{"formula": "columbite-type SnO2", "case": "Ru(Sn), 1 in 8", "xc": "r2SCAN+D3(BJ)", "total spin magnetic moment of the cell [Bohr magnetons]": 2}
{"formula": "RbMnCl2Br", "sg": "I4/mcm", "case": "neutral Br vacancy, 30-atom cell", "xc": "DFT (PBEsol)", "remark": "doubtful", "total spin magnetic moment of the cell [Bohr magnetons]": 0.000, "largest on-site spin moment [Bohr magnetons]": 4.229}
{"formula": "Li5CrCl8", "sg": "Cmmm", "case": "neutral Cr-on-Li antisite (site 2 of 2), 28-atom cell", "xc": "DFT (PBEsol)", "total spin magnetic moment of the cell [Bohr magnetons]": 11, "largest on-site spin moment [Bohr magnetons]": 3.439}
{"formula": "NaGaBr4", "sg": "Pnma, no. 62", "case": "Te(Br) (site 1 of 3), 1 in 16", "xc": "r2SCAN+D3(BJ)-ATM", "total spin magnetic moment of the cell [Bohr magnetons]": 1, "largest on-site spin moment [Bohr magnetons]": 0.454}
{"formula": "Ga3AlN3P", "sg": "Pm, no. 6", "case": "neutral Vac(Ga) (site 1 of 3), 32-atom cell", "xc": "DFT (PBEsol)", "remark": "doubtful: the moment doesn't fit the electron count, so bands are partly filled on this k-mesh", "total spin magnetic moment of the cell [Bohr magnetons]": 0.778, "largest on-site spin moment [Bohr magnetons]": 0.156}
{"formula": "MoSTe", "sg": "P-6m2, no. 187", "case": "neutral Vac(S), 54-atom cell", "xc": "r2SCAN meta-GGA", "remark": "doubtful: the moment doesn't fit the electron count, so bands are partly filled on this k-mesh", "total spin magnetic moment of the cell [Bohr magnetons]": 3.508, "largest on-site spin moment [Bohr magnetons]": 0.799}
{"formula": "Cs2CaCl2I2", "sg": "I4/mmm, no. 139", "case": "Se(I), 1 in 10", "xc": "TM", "total spin magnetic moment of the cell [Bohr magnetons]": 1, "largest on-site spin moment [Bohr magnetons]": 0.505}
{"formula": "Al6N5P", "sg": "P31m, no. 157", "case": "neutral Vac(N) (site 2 of 2), 36-atom cell", "xc": "DFT (PBEsol)", "total spin magnetic moment of the cell [Bohr magnetons]": 1, "largest on-site spin moment [Bohr magnetons]": 0.072}
{"formula": "Ga7P3AsSb3", "sg": "P1, no. 1", "case": "neutral Vac(Ga) (site 2 of 7), 42-atom cell", "xc": "r2SCAN meta-GGA", "remark": "doubtful", "total spin magnetic moment of the cell [Bohr magnetons]": 0.375, "largest on-site spin moment [Bohr magnetons]": 0.033}
{"formula": "RbGeBr2I", "sg": "P2_1/m, no. 11", "case": "neutral I(Ge), 30-atom cell", "xc": "DFT-LDA", "total spin magnetic moment of the cell [Bohr magnetons]": 0.996, "largest on-site spin moment [Bohr magnetons]": 0.187}
{"formula": "NaIn2GaF6", "sg": "Fm-3m, no. 225", "case": "Pb(Ga), 1 in 4", "xc": "r2SCAN+rVV10", "total spin magnetic moment of the cell [Bohr magnetons]": 1, "largest on-site spin moment [Bohr magnetons]": 0.089}
{"formula": "In2CrMnO6", "sg": "P1, no. 1", "case": "S(O) (site 4 of 6), 1 in 18", "xc": "DFT-LDA", "total spin magnetic moment of the cell [Bohr magnetons]": 21, "largest on-site spin moment [Bohr magnetons]": 3.946}
{"formula": "Ba2In2O5", "sg": "Pmm2, no. 25", "case": "neutral Vac(In) (4-fold site), 36-atom cell", "xc": "r2SCAN+D4", "remark": "doubtful: the moment doesn't fit the electron count, so bands are partly filled on this k-mesh", "total spin magnetic moment of the cell [Bohr magnetons]": 2.332, "largest on-site spin moment [Bohr magnetons]": 0.712}
{"formula": "CrHfCN", "sg": "Cm, no. 8", "case": "neutral Vac(N), 32-atom cell", "xc": "r2SCAN+rVV10", "remark": "doubtful: the moment doesn't fit the electron count, so bands are partly filled on this k-mesh", "total spin magnetic moment of the cell [Bohr magnetons]": 0.749, "largest on-site spin moment [Bohr magnetons]": 2.420}
{"formula": "Ag2PbMnCl6", "sg": "R-3", "case": "neutral Cl vacancy, 30-atom cell", "xc": "DFT (PBEsol)", "total spin magnetic moment of the cell [Bohr magnetons]": 14, "largest on-site spin moment [Bohr magnetons]": 4.419}
{"formula": "6H-SiC", "sg": "P63mc", "case": "Te substituting for Si (site 1 of 3), 1 in 24", "xc": "r2SCAN meta-GGA", "remark": "doubtful", "total spin magnetic moment of the cell [Bohr magnetons]": 0.375, "largest on-site spin moment [Bohr magnetons]": 0.039}
{"formula": "FeAsO4", "sg": "C2, no. 5", "case": "Mn(Fe), 1 in 4", "xc": "SCAN+rVV10", "total spin magnetic moment of the cell [Bohr magnetons]": 1, "largest on-site spin moment [Bohr magnetons]": 4.059}
{"formula": "ZrSnS3Se", "sg": "P3m1, no. 156", "case": "La(Zr) (site 2 of 2), 1 in 6", "xc": "vdW-DF-C09", "remark": "doubtful", "total spin magnetic moment of the cell [Bohr magnetons]": 0.339, "largest on-site spin moment [Bohr magnetons]": 0.079}
{"formula": "monoclinic Gd2O3", "sg": "C2/m, no. 12", "case": "Sc(Gd) (site 1 of 3), 1 in 12", "xc": "r2SCAN meta-GGA", "total spin magnetic moment of the cell [Bohr magnetons]": 77, "largest on-site spin moment [Bohr magnetons]": 6.753}
{"formula": "cubic La2O3", "sg": "Ia-3, no. 206", "case": "Sr(La) (site 1 of 2), 1 in 16", "xc": "PBEsol+SOC", "remark": "doubtful", "total spin magnetic moment of the cell [Bohr magnetons]": 0.221, "largest on-site spin moment [Bohr magnetons]": 0.016}
{"formula": "HgZn2S2Te", "sg": "P3m1", "case": "Sb substituting for Te (next to 4 Zn), 1 in 8", "xc": "r2SCAN meta-GGA", "remark": "doubtful", "total spin magnetic moment of the cell [Bohr magnetons]": 0.333, "largest on-site spin moment [Bohr magnetons]": 0.080}
{"formula": "Sr2MnAsO6", "sg": "I4/m, no. 87", "case": "H(O) (site 1 of 2), 1 in 24", "xc": "N12", "total spin magnetic moment of the cell [Bohr magnetons]": 16.94, "largest on-site spin moment [Bohr magnetons]": 3.662}
{"formula": "InAsO4", "sg": "Cmcm", "case": "Pb substituting for In, 1 in 8", "xc": "MS-PBEl", "total spin magnetic moment of the cell [Bohr magnetons]": 0.926, "largest on-site spin moment [Bohr magnetons]": 0.261}
{"formula": "Mn3WO6", "sg": "R-3", "case": "neutral W vacancy (site 2 of 2), 40-atom cell", "xc": "Hartree-Fock", "remark": "not the ground state", "total spin magnetic moment of the cell [Bohr magnetons]": 54, "largest on-site spin moment [Bohr magnetons]": 4.492}